{"compound": "glassy HfSiO4", "system": "reaction Si-O + H2O → Si-OH + H-O of one molecule with one Si-O bond, for one 1.59 Å Si–O bond chosen for a low-energy transition state, attacked Si bonded to 4 O, leaving O bonded to 1 Si and 1 Hf with a bond angle of 117°", "method": "r2SCAN on r2SCAN+rVV10 geometries", "remark": "barely checked against measurements; a learned potential made the glass; other bonds change too; probably about 0.2 eV too low, to judge by coupled cluster on molecules; the search is unsure in glasses with a metal; the attacked bond doesn't fully break", "ETS (vs. free gas + empty glass) [eV]": -0.19}
{"compound": "amorphous indium-zinc oxide (1:5 In:Zn)", "system": "Zn atom (bonded to 4 O; 2.75 Å from the defect) at interstitial H (charge -1; as H on metal; nearest metals Zn at 1.6 Å, Zn at 1.7 Å, Zn at 2.7 Å, Zn at 2.8 Å and In at 2.8 Å)", "method": "r2SCAN meta-GGA", "remark": "such values missed their lab check; a learned potential made the glass; usually not the lowest form at this charge", "zinc-67 quadrupolar coupling C_Q [MHz]": 21.0, "asymmetry parameter η of the electric field gradient tensor": 0.76}